Computed values

When a Si dangling bond (back-bonded to two Ge and one Si) near the HfO2/SiO2/Si0.75Ge0.25(001) interface with Si0.75Ge0.25 strained to Si (0.6 Å into the Si0.75Ge0.25 from interface 4, the lower (001) face of Si0.75Ge0.25 against SiO2, total charge 0, reaction: Si-F → bare Si + F in a nearby bond) is calculated with HSE06 + transition-state theory with a kT/h prefactor (remark: one path at one site in one model; more than one step, with one saddle converged; not checked against measurements), the log10 k_fwd [s⁻¹] at 125 °C is -18.2, the log10 k_fwd [s⁻¹] at 400 °C is -5.3, the log10 of the reverse rate per second at 125 °C is 4.2 and the log10 of the reverse rate per second at 400 °C is 8.0.